{"formula": "TmPdGa2", "sg": "Cmcm", "xc": "DFT (r2SCAN)", "C44 [GPa]": 67.9, "C55 [GPa]": 85.0, "C66 [GPa]": 42.1}
{"formula": "Y8C4O3", "sg": "C2/m", "xc": "DFT (r2SCAN)", "C11 [GPa]": 241, "C12 [GPa]": 64.5, "C13 [GPa]": 66.9, "C22 [GPa]": 225, "C23 [GPa]": 66.6, "C33 [GPa]": 238}
{"formula": "EuMg2", "sg": "P63/mmc", "xc": "DFT (r2SCAN)", "C11 [GPa]": 57.6, "C12 [GPa]": 14.7, "C13 [GPa]": 13.1, "C33 [GPa]": 62.4, "C44 [GPa]": 18.1}
{"formula": "NaCaMn3Si5O14(OH)", "sg": "P-1", "xc": "r2SCAN+U", "C11 [GPa]": 179, "C12 [GPa]": 67.1, "C13 [GPa]": 51.2, "C22 [GPa]": 184, "C23 [GPa]": 68.9, "C33 [GPa]": 216}